Simulation summary

| Crystal | Symmetry | Case | Functional | Remark | a_iso(²⁷Al) [MHz] | ²⁷Al dipolar hyperfine coupling b (A_∥ = a_iso + 2b) [MHz] |
|---|---|---|---|---|---|---|
| α-Al2O3 | R-3c | N on O's site next to Zn on Al's site, charge -1, spin 1/2, about C1 symmetry, nucleus: Al with 1 N at 1.86 Å and 5 O at 1.86 to 2.01 Å, 1.86 Å from the atom with the most spin | DD-PBE0 on HSE06 geometries | the isotropic part lacks core polarization | -33.6 | 0.74 |
| wurtzite AlN | - | Y-on-Al substitution adjacent to a C-on-N substitution, charge 0, spin 1/2, about C3v symmetry, nucleus: Al with 4 N at 1.89 to 1.95 Å, 7.15 Å from the atom with the most spin | HSE06 | the isotropic part lacks core polarization | 0.99 | 0.26 |